compound & system & theory & remark & decadic logarithm of the uptake rate ratio r(Mo(110))/r(Si$_{3}$N$_{4}$) at 250 °C & decadic logarithm of the uptake rate ratio r(Mo(110))/r(Si$_{3}$N$_{4}$) at 400 °C & decadic logarithm of the uptake rate ratio r(Mo(110))/r(Si$_{3}$N$_{4}$) at 550 °C \\
\hline
uncovered Mo(110) vs. NH$_{2}$/NH-terminated amorphous Si$_{3}$N$_{4}$ (4.3 and 4.3 per nm² respectively) & initial uptake of MoCl5 after the inhibitor 1,3-dimethylimidazol-2-ylidene (100 Pa; a full layer wherever it stays), gas-phase precursor at a pressure of 10 Pa & transition-state theory on r2SCAN+rVV10 (no better than guessing on published processes) & this method missed its lab check on sticking probabilities; first steps on ideal surfaces, not a film's selectivity; one patch of a glass that a learned potential made; the slab has a lower form; this approach missed its lab check on selectivity; uptake on Mo(110) may be too high; uptake on Si3N4 may be too high & 0.0 & 0.1 & 0.5 \\